Calculated properties

FeSbV (P6₃/mmc, #194)
functional: MS-PBEl
D(E) averaged from about 0.2 eV below to about 0.2 eV above EF: 0.907 states/eV per atom

CrCuPdPt (F222, #22)
functional: r2SCAN
D(E) averaged from about 0.4 eV below to about 0.4 eV above EF: 0.654 states/eV per atom
spin polarization ratio near the Fermi energy: 51.17 %
maximum zone-centre vibrational frequency of the computational cell: 254.7 cm⁻¹
largest atomic spin magnetic moment: 3.096 μB

Cu₃SbSe₄ (P-43m, #215)
functional: HSE06
D(E) averaged from about 0.2 eV below to about 0.2 eV above EF: 0.146 states/eV per atom

C₂Hf₄SZn (P-6m2, #187), lattice parameters set to Hf₄ZnN₂S values
functional: r2SCAN
mean nearest-neighbour (NN) spacing: 2.374 Å
average C-site bond length (6 nearest neighbors): 2.253 Å

LiZnAs (lithium zinc arsenide) (P6₃mc, #186)
functional: MS-B86bl
conduction-band effective mass: 0.06 m0

AsCdInS (R3m, #160)
functional: PBEsol
formation energy from the elements: -0.39 eV per atom

La3LuO6 (P3m1), +1.2% uniaxial strain along [0001]
functional: HSE06
calculated band gap: 5.34 eV

Al₂Co₂MoNi (I4mm, #107)
functional: EAM (force field)
transverse elastic wave velocity in the polycrystal: 2.300 km/s
elastic-constant Debye temperature TD: 321.2 K